First-principles data

amorphous Ga2O3, O atom (bonded to 4 Ga; to 3 Ga without the defect; 3.95 Å from the defect) at an O vacancy holding one H (charge +1; as H on metal; the missing O was bonded to 3 Ga; nearest metals Ga at 1.8 Å, Ga at 2.2 Å, Ga at 2.3 Å, Ga at 3.1 Å and Ga at 3.6 Å) by DFT-r2SCAN (remark: such values missed their lab check; a learned potential made the glass; the sign means little, as η is near 1) => quadrupole coupling C_Q of ¹⁷O -2.31 MHz, field-gradient asymmetry η 0.92
gas-phase ligand-exchange reaction SiHCl3 + SiH4 → SiH2Cl2 + SiH3Cl by PBE0-D3(BJ)//ωB97X-D3(BJ) (remark: not checked against measurements) => activation enthalpy at 298 K (from separated reactants, singlet path) 173.3 kJ/mol
the aqueous cleavage of the Ge-O bond of Ge(OH)3-OGe(OH)3 (a cluster model of GeO2) by water, 1 further explicit water, in pure water, an alternative to the lowest path found, associative path by ωB97M-V/C-PCM//B3LYP-D4 (remark: this method missed its lab check) => Gibbs energy barrier at 25 °C (largest rise from the reactants or any minimum reached first) 67.2 kJ/mol
p(2×2)-reconstructed Si(100) (initially bare, buckled dimers) after an uptake of 10.2 Cl atoms nm⁻², one impact of a neutral 25 eV H atom, incident along the normal, aimed at a point 0.1 Å from the highest Si atom, on a line that passes 1.85 Å from Cl 1.0 Å above the top and 0.10 Å from Si at the top, slab at 0 K by r²SCAN molecular dynamics (remark: not checked against measurements; the pseudopotentials make the closest collision's repulsion too low; one trajectory, not a mean) => number of the slab's bonds left broken 0.00
theta-Al2O3 (001) slab model (space group C2/m, 6 cation layers, no substrate), indexed on a 11.8 × 2.9 × 5.6 Å cell, 2×1 cell, with 1 × (O replaced by 2 Cl) on each face per 34 Å² cell by LDA on r²SCAN+rVV10 geometries (remark: not checked against measurements) => energy change from the bare film (per O replaced by 2 Cl, taking up HCl and giving off H2O, negative if favorable) -2.049 eV
zinc-blende indium phosphide, nitrogen-beryllium pair (N_P–Be_In), charge +2, Cs symmetry by RPBE at r²SCAN's lattice => bond length Be-N (at the defect, 64-site cell, one k-point) 1.560 Å
clean GaN(10-10) surface after uptake of 8.1 F atoms/nm², 0.99 nm² cell by r²SCAN+rVV10 (remark: a rebuilt layer, which a real surface needn't reach) => number of broken back bonds in the cell 11
crystalline germanium (Fd-3m) with 6.8×10²⁰ cm⁻³ of titanium impurities occupying 1.56% of the lattice sites, periodic array of neutral dopants, at the undoped r2SCAN lattice, no spin-orbit coupling, conduction band edge taken at L by HSE06 on r²SCAN geometries (remark: not checked against measurements) => shift on doping of the lowest level into which the conduction band edge splits -0.029 eV, spectral weight of the lowest level into which the conduction band edge splits 7 %, shift on doping of the second-lowest level into which the conduction band edge splits 0.034 eV, spectral weight of the second-lowest level into which the conduction band edge splits 70 %, shift on doping of the third-lowest level into which the conduction band edge splits 0.311 eV, spectral weight of the third-lowest level into which the conduction band edge splits 10 %
cleavage of ZrHCl3* into ZrCl3* + H* on a D0₂₃ ZrAl3(110) slab terminated by Al by r²SCAN+rVV10//rev-vdW-DF2 (remark: this method puts whole depositions too far uphill) => reaction energy (each species adsorbed separately) 0.60 eV
bare CoSi2(111), ending in a Si-Co-Si trilayer, ordered monolayer of the amine C18H39N (R-NH2 → RNH2*, R = octadecyl), 4.1 molecules per nm², 2 per cell by rev-vdW-DF2 (remark: not checked against measurements; not every molecule is bonded to the surface) => reaction energy per molecule (from the uncoated surface and the gas, negative if favourable) -2.15 eV, reaction energy per area (from the uncoated surface and the gas, negative if favourable) -8.8 eV/nm²
nitrogen incorporated in place of oxygen in an amorphous InGaZnO4 network quenched at 270 kelvin per picosecond, at an O site originally bonded to Ga at 1.87 Å, Ga at 1.92 Å, In at 2.18 Å, Zn at 2.22 Å by DD-PBE0 (remark: a learned potential made the glass; not checked against measurements, and a related check on crystals missed; a single hole may be bound too weakly; one site in one model; may include the glass's own relaxation; includes a lasting rearrangement of the glass) => effective correlation energy U -0.37 eV
V on Ni's site in amorphous Ni50Zr50, mean over sites by PBEsol on r²SCAN geometries (remark: not checked against measurements; a learned potential made the glass; only 2 sites gave a value) => substitution energy (against bulk V and bulk Ni) 1.59 eV